1. C2H14F4N2O2V (P-1): r²SCAN+U+rVV10 ΔE to next VB (same spin) 0.00 eV, energy distance to the opposite-spin VBM 2.46 eV
2. Cs2PaBr6 (Fm-3m, #225): r²SCAN+rVV10 ΔE to next VB (same spin) 2.37 eV, energy distance to the opposite-spin VBM 2.39 eV
3. KCuFe2Cl8 (P-3, #147): r²SCAN+U+rVV10 ΔE to next VB (same spin) 0.00 eV
4. CsNiScF6 (Imma, #74): r²SCAN+U ΔE to next VB (same spin) 0.00 eV